[HISS] SrCaIrPtSn4 [#38], (001)-plane biaxial strain: -1%: computed band gap = 0.00 eV
[HSE] RuTiTaO6 [#102], (001) plane strained biaxially by -1.5%, remaining dimensions unchanged: highest spin magnetic moment among all atomic sites = 0.846 μB
[PET-MAD-S 1.6 (machine-learned potential)] Ti2NbWC3 [#8], (001)-plane biaxial strain: -1.2%: cell volume per atom = 11.4 Å3/atom
[HSE] Nb2S2SeTe, 2D sheet: density of states within about 0.2 eV of the Fermi energy = 0.379 states/eV per atom
[r2SCAN+D3(BJ)] Ga4TeSe3 [#8]: a = 13.27 Å, b lattice parameter = 7.667 Å, length of lattice vector c = 9.265 Å, D_calc = 5.106 g/cm3, nearest-neighbor distance averaged over all atoms = 2.466 Å, β (conventional cell) = 117.4 deg
[GGA-PBEsol] NaCrTe2 [P-3m1]: elastic stiffness c44 = 20.52 GPa, highest spin magnetic moment among all atomic sites = 3.026 μB, Poisson's ratio (Hill) = 0.260, longitudinal wave velocity of the polycrystalline aggregate = 3.609 km s⁻¹, vt (polycrystal) = 2.056 km s⁻¹, θD from the mean sound velocity = 231.5 K
[v2-sregTM] Zr2PdSi2 [Immm], at 4.5 GPa: density of states within about 0.2 eV of the Fermi energy = 0.598 states/eV per atom
[PET-OMat-S (machine-learned potential)] HfMo5 [#65]: cell volume per atom = 16.5 Å3/atom
[GGA-PBEsol] Sc2FeTl4Sn2 [#139] (remark: without LO-TO splitting): maximum zone-center phonon frequency (no LO-TO splitting) = 202 cm-1
[HSE] InCr4NiSe8 [F-43m], +1.5% uniaxial strain along [001] (remark: doubtful): net magnetic moment μ = 0.78 Bohr magnetons per atom
[SOGGA] spinel ZnTi2O4, (111)-plane biaxial strain: -2%: density of states within about 0.4 eV of the Fermi energy = 0.551 states/eV per atom
[DFT-LDA] SrAlB2O6 [R-3], at 4 GPa: density of states within about 0.2 eV of the Fermi energy = 0.820 states/eV per atom